We ran r²SCAN+rVV10 on rescaled r²SCAN geometries on helium in an interstitial position in IrO2 (P42/mnm, tetragonal) (under 1 bar of He, if no compound forms) (remark: not checked against measurements) and found that its log₁₀ solubility of He (He/host atomic ratio) at 100 °C is -34.2, its log₁₀ solubility of He (He/host atomic ratio) at 400 °C is -21.8 and its log₁₀ solubility of He (He/host atomic ratio) at 800 °C is -16.0.
We ran RPBE on rescaled r²SCAN geometries on helium in an interstitial position in CoAl (Pm-3m, cubic) (under 1 bar of He, if no compound forms) (remark: not checked against measurements; run without spin, though r2SCAN would give the crystal moments) and found that its log₁₀ solubility of He (He/host atomic ratio) at 100 °C is -82.8, its log₁₀ solubility of He (He/host atomic ratio) at 400 °C is -48.6 and its log₁₀ solubility of He (He/host atomic ratio) at 800 °C is -32.7.